Calculated properties

According to r²SCAN, the P21/c monoclinic phase of HfO₂ with Sb dopants at 18.8% of cation sites and charge-neutralizing O vacancies at 4.69% of sites (no applied stress, one SQS realization with cell contents Hf₂₆Sb₆O₆₁) (remark: not checked against measurements) has a min(a_pc, b_pc, c_pc) of 5.150 Å, an intermediate pseudocubic lattice parameter of 5.203 Å and a longest pseudocubic axis of 5.406 Å. At the r²SCAN level, polar orthorhombic (Pca21) Hf0.5Zr0.5O2 with Si on 6.25% of the cation sites (clamped to the polar phase's (111) plane at -2% biaxial strain, in its own lowest orientation, one quasi-random Hf15Zr15Si2O64 cell) (remark: not checked against measurements) shows a min(a_pc, b_pc, c_pc) of 4.985 Å, an intermediate pseudocubic lattice parameter of 5.028 Å and a longest pseudocubic axis of 5.291 Å. At the r2SCAN+rVV10 level, monoclinic (P21/c) Hf0.5Zr0.5O2 with Al on 6.25% of the cation sites and compensating vacancies on 1.56% of the O sites (stress-free, one quasi-random Hf15Zr15Al2O63 cell) (remark: not checked against measurements) shows a min(a_pc, b_pc, c_pc) of 5.112 Å, an intermediate pseudocubic lattice parameter of 5.158 Å and a longest pseudocubic axis of 5.288 Å. According to r²SCAN, charge-compensated Ca-doped tetragonal HfO₂ (P42/nmc) with Ca on 9.38% of cation sites and vacancies on 4.69% of O sites (no applied stress, one SQS realization with cell contents Hf₂₉Ca₃O₆₁) (remark: not checked against measurements; the tetragonal cell is distorted, and is tetragonal only on average; nearer to cubic than to tetragonal) has a min(a_pc, b_pc, c_pc) of 5.114 Å, an intermediate pseudocubic lattice parameter of 5.117 Å and a longest pseudocubic axis of 5.121 Å. At the GGA-PBEsol level, the P21/c monoclinic phase of ZrO₂ with Sb dopants at 18.8% of cation sites and charge-neutralizing O vacancies at 4.69% of sites (no applied stress, one SQS realization with cell contents Zr₂₆Sb₆O₆₁) (remark: not checked against measurements) shows a min(a_pc, b_pc, c_pc) of 5.187 Å, an intermediate pseudocubic lattice parameter of 5.209 Å and a longest pseudocubic axis of 5.396 Å. According to r²SCAN, the antipolar Pbca phase of ZrO₂ with Sr substituted on 3.12% of the cation sites and 1.56% of the O sites vacant for charge compensation (in-plane lattice fixed to the polar phase's (001) plane at -3% biaxial strain, most stable orientation of this phase, one Zr₃₁SrO₆₃ special quasirandom structure) (remark: not checked against measurements) has a min(a_pc, b_pc, c_pc) of 4.925 Å, an intermediate pseudocubic lattice parameter of 5.138 Å and a longest pseudocubic axis of 5.331 Å. At the DFT-LDA level, Hf₀.₅Zr₀.₅O₂ with the monoclinic P21/c structure and 3.12% cationic substitution by C (no applied stress, one SQS realization with cell contents Zr₁₆Hf₁₅CO₆₄) (remark: not checked against measurements) shows a min(a_pc, b_pc, c_pc) of 5.087 Å, an intermediate pseudocubic lattice parameter of 5.141 Å and a longest pseudocubic axis of 5.248 Å. According to r2SCAN+rVV10, La,Cl-codoped t-ZrO₂ (P42/nmc) with 3.12% La on the cation sublattice and 1.56% Cl on the anion sublattice (no applied stress, one SQS realization with cell contents Zr₃₁LaO₆₃Cl) (remark: not checked against measurements; the tetragonal cell is distorted, and is tetragonal only on average) has a min(a_pc, b_pc, c_pc) of 5.125 Å, an intermediate pseudocubic lattice parameter of 5.132 Å and a longest pseudocubic axis of 5.273 Å. At the DFT-LDA level, the antipolar Pbca phase of ZrO₂ with Mg substituted on 3.12% of the cation sites and 1.56% of the O sites vacant for charge compensation (in-plane lattice fixed to the polar phase's (001) plane at -1% biaxial strain, most stable orientation of this phase, one Zr₃₁MgO₆₃ special quasirandom structure) (remark: not checked against measurements) shows a min(a_pc, b_pc, c_pc) of 4.964 Å, an intermediate pseudocubic lattice parameter of 5.068 Å and a longest pseudocubic axis of 5.151 Å. At the r²SCAN level, the P21/c monoclinic phase of ZrO₂ with La dopants at 12.5% of cation sites and charge-neutralizing O vacancies at 3.12% of sites (in-plane lattice fixed to the polar phase's (001) plane at +2% biaxial strain, most stable orientation of this phase, one Zr₂₈La₄O₆₂ special quasirandom structure) (remark: not checked against measurements) shows a min(a_pc, b_pc, c_pc) of 5.238 Å, an intermediate pseudocubic lattice parameter of 5.253 Å and a longest pseudocubic axis of 5.401 Å. According to GGA-PBEsol, charge-compensated Er-doped tetragonal ZrO₂ (P42/nmc) with Er on 6.25% of cation sites and vacancies on 1.56% of O sites (in-plane lattice fixed to the polar phase's (001) plane at 0% biaxial strain, most stable orientation of this phase, one Zr₃₀Er₂O₆₃ special quasirandom structure) (remark: not checked against measurements) has a min(a_pc, b_pc, c_pc) of 5.064 Å, an intermediate pseudocubic lattice parameter of 5.078 Å and a longest pseudocubic axis of 5.265 Å. At the r²SCAN level, the antipolar Pbca phase of ZrO₂ with Ba substituted on 3.12% of the cation sites and 1.56% of the O sites vacant for charge compensation (in-plane lattice fixed to the polar phase's (001) plane at +1% biaxial strain, most stable orientation of this phase, one Zr₃₁BaO₆₃ special quasirandom structure) (remark: not checked against measurements) shows a min(a_pc, b_pc, c_pc) of 5.024 Å, an intermediate pseudocubic lattice parameter of 5.125 Å and a longest pseudocubic axis of 5.361 Å.